At the ωB97M-V//r2SCAN+rVV10 level, the reaction Mo(PhEt)2 → Mo(PhEt)* + PhEt (Mo(PhEt)2 = bis(ethylbenzene)molybdenum) on alpha-cristobalite SiO₂(101) with a surface Cl concentration of 4.9 atoms nm⁻² (cell footprint 1.63 nm²) (remark: r2SCAN+rVV10 missed its lab check on barriers; a higher saddle may lie on the way; a lower path may exist) shows an activation barrier from the adsorbed state of 2.53 eV and a transition-state energy relative to the separated reactants of 1.77 eV.

According to RPBE//r2SCAN+rVV10, the reaction C4H7O* + H2 → butanal + H* at a full inhibitor layer of butanal (bound by butanal → C4H7O* + ½ H2; 5.6 per nm²) on bare TiN(100) (1.78 nm² cell) (remark: r2SCAN+rVV10 missed its lab check on layers' densities and losses) has an activation barrier from the adsorbed state of 0.72 eV, a transition-state energy relative to the separated reactants of 1.11 eV, a reaction energy with the products still adsorbed, referenced to the separated reactants of 0.89 eV, a ΔEr for non-interacting reactants going to non-interacting products of -0.27 eV and an E_des of the gaseous product of -1.16 eV.

At the rev-vdW-DF2//r2SCAN+rVV10 level, the reaction O-H* + Hf(NEtMe)4 → O-Hf(NEtMe)3* + HNEtMe (Hf(NEtMe)4 = tetrakis(ethylmethylamido)hafnium) on amorphous HfO2 with 6.7 OH per nm² (1.19 nm² cell) (remark: r2SCAN+rVV10 missed its lab check on barriers; crowded by its periodic images; includes a rearrangement of the surface; one patch of a glass that a learned potential made) shows an activation barrier from the adsorbed state of 0.04 eV.

According to r2SCAN+rVV10, the reaction Hf(NEtMe)4 → C12H31HfN4* + H* (by C-H scission; Hf(NEtMe)4 = tetrakis(ethylmethylamido)hafnium) on Ru(0001) slab carrying a complete H adlayer in the fcc hollows (cell footprint 1.01 nm²) (remark: this method missed its lab check on barriers; crowded by its periodic images) has an activation barrier from the adsorbed state of 1.08 eV and a transition-state energy relative to the separated reactants of -0.17 eV.